Computed values

Within GAM, Cd substituting for Pd (site 2 of 3) in Pd3Cu3In2 in Pmmm (1 in 12) is found to have a D(E) averaged from about 0.4 eV below to about 0.4 eV above E_F of 0.352 states/eV per atom. Au at the Rh position in A15 Nb3Rh (Au doping level: 12.5%) was studied in v2-sregTM, where its D(E) averaged from about 0.4 eV below to about 0.4 eV above E_F equals 0.964 states/eV per atom. Within GGA-PBEsol, rhombohedral PdPt2Sb2 in R-3m is found to have a formation energy per atom of -0.39 eV per atom. Within TASK, a free-standing 2D crystal of monoclinic S7SeZr4 in Cm (number of layers: 1) is found to have an electron effective mass m* of 0.53 m_0. Within HSE, the tetragonal AlCuLaSi2 (100) surface in I-4m2 (6.1 Å thin film) (remark: doubtful: it includes the strain energy of another functional's geometry) is found to have a specific surface energy of 1.14 J m⁻². rhombohedral TiW6 in R-3 was studied in r²SCAN, where its formation energy per atom equals -0.05 eV per atom. A neutral Ni-on-Fe antisite (site 2 of 6) in Fe6CoPtNi4 in Cm (36-atom cell) was studied in HSE (remark: doubtful: the cells may be in different spin or electronic states, so their differences needn't come from the stated change), where its D(E) averaged from about 0.4 eV below to about 0.4 eV above E_F equals 0.324 states/eV per atom, its spin polarisation of the electronic states near the Fermi level equals -32.59 %, its cell spin magnetic moment equals 69.38 μ_B and its maximum site-projected spin moment equals 3.407 μ_B. trigonal AuIn6Sr2 in P-3m1 was studied in GGA-PBEsol, where its D(E) averaged from about 0.4 eV below to about 0.4 eV above E_F equals 0.510 states/eV per atom. A (10-11)-cut slab of Al (with a thickness of about 11 Å) was studied in GGA-PBEsol, where its vacuum work function equals 4.15 eV. Within r2SCAN+rVV10, the trigonal In2La2NiPt3 (11-20) surface in P3m1 (4.6 Å thin film) is found to have a D(E) averaged from about 0.2 eV below to about 0.2 eV above E_F of 0.520 states/eV per atom. The (010) surface of La2PdNiCu in P21/m (8.3 Å film) was studied in SOGGA, where its vacuum work function equals 2.85 eV. monoclinic Cd2K2O4Sr in C2/m was studied in r²SCAN, where its calculated band gap equals 1.79 eV. Within r²SCAN, the monoclinic Ba2SnTe3 (001) surface in C2/c (18.1 Å thin film) is found to have a specific surface energy of 0.30 J m⁻². Within r2SCAN+rVV10, Li at the Cu position in orthorhombic CuSc3 in Pnma (1/8 substitution) is found to have a substitutional energy of 1.32 eV. Within HSE, tetragonal CaMnSb2 in P4/nmm (remark: not the ground state; doubtful: it includes the strain energy of another functional's geometry) is found to have a formation energy per atom of -0.51 eV per atom. Within r²SCAN, a neutral Au-site vacancy in tetragonal Au2Ta3 in I4/mmm (25 atoms per supercell) is found to have a D(E) averaged from about 0.4 eV below to about 0.4 eV above E_F of 0.580 states/eV per atom. Within HSE, the orthorhombic CrMnV3 (001) surface in Cmcm (6.1 Å thin film) is found to have a D(E) averaged from about 0.2 eV below to about 0.2 eV above E_F of 0.757 states/eV per atom. Within GGA-PBEsol, the monoclinic Cd2MgS5Zn2 (010) surface in Cm (7.9 Å thin film) is found to have a conduction band minimum below the vacuum level of 3.90 eV. The (010) surface of CsCNSe in Pnma (9.5 Å film) was studied in r²SCAN, where its specific surface energy equals 0.12 J m⁻². Si at the Ga position in rhombohedral CuGa2LaPt4 in R-3m (1/8 substitution) was studied in optB88-vdW (remark: doubtful: it includes the strain energy of another functional's geometry), where its substitutional energy equals 0.08 eV. Within DFT-LDA, the (001) surface of TiNb5Mo6 in Immm (20.3 Å film) (remark: doubtful: it includes the strain energy of another functional's geometry) is found to have a specific surface energy of 3.00 J m⁻². Sb at the Mg position in β-NaFeO2-type MgN2Si (Sb doping level: 25%) was studied in r²SCAN, where its cell spin magnetic moment equals 1 μ_B and its maximum site-projected spin moment equals 0.144 μ_B. the tetragonal ClNiO3Sr2 (100) surface in P4/nmm (7.6 Å thin film) was studied in HISS, where its ionization energy equals 6.33 eV. orthorhombic Co5NiSi6Zr in Cmm2 was studied in DFT-LDA (remark: doubtful: the smearing may have much effect on the result), where its magnetization M equals 0.00 μB/atom.